Simulation summary

| Crystal | Symmetry | Case | Theory | Result | measured |
|---|---|---|---|---|---|
| Al1 Ga1 N3 Sc1 | Imm2, No. 44 | -1.5% uniaxial strain along [010] | DFT (PBEsol) | a-axis length 3.013 angstrom; length of lattice vector b 4.277 angstrom; lattice constant c 8.995 angstrom; calculated density 5.264 g/cm³; ⟨dNN⟩ 2.069 angstrom; shortest N–X distance (X in the first shell) 2.043 angstrom | - |
| Se2 W1 | R3m, No. 160 | on the lattice of WS2 | TM | calculated bandgap 0.8 eV | unstrained Se2 W1 (2H, P63/mmc): band gap = 1.2 eV (bulk, indirect) |